{"formula": "Y2O2(O2)", "sg": "P31m", "xc": "DFT (r2SCAN)", "bulk modulus [GPa]": 156}
{"formula": "SrGaGeN3", "sg": "P2_1", "xc": "hybrid DFT (HSE06)", "calculated band gap E_g [eV]": 3.68}
{"formula": "film of In2O3(100) (Ia-3) on Rb2PtCl6(100) (Fm-3m)", "xc": "r2SCAN+rVV10", "work of separation (WoS) [J/m²]": 0.661, "minimum distance across the interface d_min [angstrom]": 2.57, "interface dipole potential step ΔV [eV]": 2.01}
{"formula": "film of CaSO4(010) (Cmcm) on ZrGeO4(001) (I4_1/a)", "xc": "r2SCAN+rVV10", "work of separation (WoS) [J/m²]": 0.701, "minimum distance across the interface d_min [angstrom]": 2.50, "interface dipole potential step ΔV [eV]": -0.421}